DFT results

When Zn2TiGeO6 (R3) is calculated with MACE-MPA-0+D3(BJ) (machine-learned potential) (remark: without LO-TO splitting), the highest phonon wavenumber at q = 0 (without LO–TO splitting) is 678 cm-1.
We ran PET-OMAD-S (machine-learned potential) on CsCl-type YRh (-1.5% uniaxial strain along [001]) (remark: without LO-TO splitting) and found that its highest phonon wavenumber at q = 0 (without LO–TO splitting) is 149 cm-1.
When Ba3Ga3Si2VO14 (P321) is calculated with SevenNet-0 (machine-learned potential) (remark: without LO-TO splitting), the highest phonon wavenumber at q = 0 (without LO–TO splitting) is 948 cm-1.
When CoZn (P-6m2) (+2.25% biaxial strain in the (0001) plane) is calculated with revPBE (remark: without LO-TO splitting), the highest phonon wavenumber at q = 0 (without LO–TO splitting) is 271 cm-1.
We ran non-SCC DFTB+LJ (tight binding) on a nanosheet of molybdenum(IV) sulfide (remark: without LO-TO splitting) and found that its highest phonon wavenumber at q = 0 (without LO–TO splitting) is 727 cm-1.
We ran PBE+D3(BJ) on ordered SnS0.5Se1.5 (P-6m2) (on the lattice of W2SSe3) (remark: without LO-TO splitting) and found that its highest phonon wavenumber at q = 0 (without LO–TO splitting) is 300 cm-1.
We ran LDA on La2GaScO6 (P4/mmm) (remark: without LO-TO splitting) and found that its highest phonon wavenumber at q = 0 (without LO–TO splitting) is 768 cm-1.
When Ag2CoAl (P4/mmm) (at 6 GPa) is calculated with PBEsol (remark: without LO-TO splitting), the highest phonon wavenumber at q = 0 (without LO–TO splitting) is 295 cm-1.
When ordered In0.25Ga0.75Sb (R3m) is calculated with PET-OMAD-S (machine-learned potential) (remark: without LO-TO splitting), the highest phonon wavenumber at q = 0 (without LO–TO splitting) is 210 cm-1.
We ran LDA on Ga4P3As (Amm2) (remark: without LO-TO splitting) and found that its highest phonon wavenumber at q = 0 (without LO–TO splitting) is 363 cm-1.
When ordered RuGe0.5Si0.5 (P21) (-0.75% uniaxial strain along [010]) is calculated with PBE (remark: without LO-TO splitting), the highest phonon wavenumber at q = 0 (without LO–TO splitting) is 414 cm-1.
When Ag5CoSn2 (Pmm2) is calculated with MACE-MPA-0 (machine-learned potential) (remark: without LO-TO splitting), the highest phonon wavenumber at q = 0 (without LO–TO splitting) is 156 cm-1.